Calculated properties

With LAK on r²SCAN geometries, we obtain for an O atom (bonded to 1 In, 1 Ga and 1 Zn; 3.74 Å from the defect) at an O vacancy with one H 2.7 Å away (charge -1; as H on metal; the missing O was bonded to 2 In and 1 Ga; the metals nearest to the vacant site are In at 1.5 Å, Ga at 1.7 Å, In at 2.9 Å, Zn at 3.2 Å and In at 3.3 Å) in amorphous oxide with a metal composition of In:Ga:Zn = 3:1:1 (remark: such values missed their lab check; a learned potential made the glass; metals trap two of the electrons, and in HSE06 such forms are almost never as stable as charge +1; includes a lasting rearrangement of the glass) a quadrupole coupling C_Q of ¹⁷O of 4.89 MHz. Calculations on a random distribution of interstitial boron in scandium trialuminide in #221 (5.8 per 100 lattice sites) with r²SCAN on PBEsol geometries yield a density of states at the Fermi level of 0.33 states/(eV atom).